r2SCAN (on a learned potential's structure, coarse mesh) gives the (11-21) grain boundary of ruthenium an interfacial energy of the grain boundary of 1.01 J/m².
r²SCAN predicts that a Σ17(410) grain boundary in Cu has an interfacial energy of the grain boundary of 0.98 J/m², a GB expansion eGB of 0.291 Å and a RA product of 0.1257 fΩ m².